First-principles data

[r2SCAN+DMFT at 600 K with a fixed double counting, paramagnetic, with an assumed rate for phonons] CoNi6Al (No. 225), double counting: fixed, bands: r2scan, kelvin: 600: electrical resistivity at 600 K from dynamical mean-field theory = 37.2 uOhm cm
[r2SCAN+DMFT at 600 K, paramagnetic, with an assumed rate for phonons] MgIrO4 (No. 14) (remark: with mostly assumed scattering): electrical resistivity at 600 K from dynamical mean-field theory = 193 uOhm cm
[r2SCAN+DMFT at 600 K, paramagnetic, with an assumed rate for phonons] 6H-BaRuO3 (P63/mmc): electrical resistivity at 600 K from dynamical mean-field theory = 274 uOhm cm
[r2SCAN+DMFT at 600 K with a fixed double counting, paramagnetic, with an assumed rate for phonons] Fe5Cu4 (No. 139): electrical resistivity at 600 K from dynamical mean-field theory = 106 uOhm cm, S(600 K) from paramagnetic DMFT = -7 uV/K
[r2SCAN+DMFT at 600 K with a fixed double counting, paramagnetic, with an assumed rate for phonons] Fe3ZnC (No. 166): electrical resistivity at 600 K from dynamical mean-field theory = 137 uOhm cm, S(600 K) from paramagnetic DMFT = -1 uV/K
[r2SCAN+DMFT at 600 K with a fixed double counting, paramagnetic, with an assumed rate for phonons] Ru8Os (No. 139) (remark: with mostly assumed scattering): electrical resistivity at 600 K from dynamical mean-field theory = 8.00 uOhm cm, DMFT Seebeck coefficient at 600 K = 0.4 uV/K
[r2SCAN+DMFT at 600 K with a fixed double counting, paramagnetic, with an assumed rate for phonons] TbV2Fe10 (Immm): electrical resistivity at 600 K from dynamical mean-field theory = 93 uOhm cm
[r2SCAN+DMFT at 600 K with a fixed double counting, paramagnetic, with an assumed rate for phonons] Dy3MgMn4Si4 (P4mm): electrical resistivity at 600 K from dynamical mean-field theory = 232 uOhm cm, DMFT Seebeck coefficient at 600 K = 1.4 uV/K
[r2SCAN+DMFT at 600 K with a fixed double counting, paramagnetic, with an assumed rate for phonons] MnCoGa (P-3m1), double counting: fixed, bands: r2scan, kelvin: 600: electrical resistivity at 600 K from dynamical mean-field theory = 179 uOhm cm, DMFT Seebeck coefficient at 600 K = -8.3 uV/K
[r2SCAN+DMFT at 600 K with a fixed double counting, paramagnetic, with an assumed rate for phonons] hexagonal Fe3Sn: electrical resistivity at 600 K from dynamical mean-field theory = 134 uOhm cm, DMFT Seebeck coefficient at 600 K = -8 uV/K
[r2SCAN+DMFT at 600 K with a fixed double counting, paramagnetic, with an assumed rate for phonons] Fe2C (Pnnm): electrical resistivity at 600 K from dynamical mean-field theory = 93 uOhm cm
[r2SCAN+DMFT at 600 K, paramagnetic, with an assumed rate for phonons] cubic SrFeO3: electrical resistivity at 600 K from dynamical mean-field theory = 322 uOhm cm, DMFT Seebeck coefficient at 600 K = -38.5 uV/K
[r2SCAN+DMFT at 600 K with a fixed double counting, paramagnetic, with an assumed rate for phonons] Cr3Pt5 (Cmmm): electrical resistivity at 600 K from dynamical mean-field theory = 70 uOhm cm, DMFT Seebeck coefficient at 600 K = 1.5 uV/K
[r2SCAN+DMFT at 600 K with a fixed double counting, paramagnetic, with an assumed rate for phonons] Zr2Mn3Ni (R-3m): electrical resistivity at 600 K from dynamical mean-field theory = 109 uOhm cm, S(600 K) from paramagnetic DMFT = 0.0 uV/K
[r2SCAN+DMFT at 600 K with a fixed double counting, paramagnetic, with an assumed rate for phonons] Mn6FeCo (No. 123): electrical resistivity at 600 K from dynamical mean-field theory = 85 uOhm cm, S(600 K) from paramagnetic DMFT = 1 uV/K
[r2SCAN+DMFT at 600 K with a fixed double counting, paramagnetic, with an assumed rate for phonons] Mn2AlC (No. 194): electrical resistivity at 600 K from dynamical mean-field theory = 183 uOhm cm